Computed values

orthorhombic TaAgPd (space group Ama2) by PBEsol -> polycrystalline longitudinal sound velocity 4.619 km/s, transverse acoustic velocity vT in polycrystalline form 2.226 km/s, Debye temperature (elastic) 296.1 K
CsScSe2 (space group C2/c) by HSEsol -> calculated lowest direct bandgap 3.031 eV